Computed values

DFT (PBEsol) run on IrCuAg2Co2 in C2/m, no. 12 finished: lowest zone-center optical phonon frequency (negative if imaginary) = 34.88 cm-1
hybrid DFT (HSE06) run on MnC18N5H16O4 in P-1 finished: calculated bandgap energy = 2.8 eV